First-principles data

Compound & Symmetry & Case & Theory & Remark & Result \\
\hline
Ti2Ni2InP & R3m & - & r²SCAN & doubtful: the gap is so narrow that the bands may be inverted & hole effective mass (harmonic mean over directions) 0.666 mₑ \\
InTaN$_2$O & C2/m, monoclinic & under 6 GPa & PBEsol & - & hole effective mass (harmonic mean over directions) 0.367 mₑ \\
cubic perovskite CsMgF$_3$ & - & +1.5% axial strain in the [111] direction & PBEsol & doubtful & hole effective mass (harmonic mean over directions) 1.255 mₑ \\
CsCuO$_2$ & Cmcm, orthorhombic & - & PBEsol & doubtful & hole effective mass (harmonic mean over directions) 3.643 mₑ \\
ordered Ge$_{0.3}$Si$_{0.7}$ & Cm, monoclinic & - & LDA & - & hole effective mass (harmonic mean over directions) 0.185 mₑ; isotropic shear modulus μ (Hill approximation) 60.60 GPa; Hill Young's modulus E$_H$ 148.3 GPa; VRH Poisson's ratio 0.224; empirical-model Hv 9.151 GPa \\
MgZnHgTe3 & Imm2 & +2% biaxial strain in the (001) plane & SCAN & - & hole effective mass (harmonic mean over directions) 0.200 mₑ \\
NaSb & P21/c & -2.4% biaxial strain in the (100) plane & r2SCAN+rVV10 & - & hole effective mass (harmonic mean over directions) 0.742 mₑ \\
ScB$_5$N$_6$ & R32, rhombohedral & under 1 GPa & PBE+D3(BJ) & - & hole effective mass (harmonic mean over directions) 2.656 mₑ \\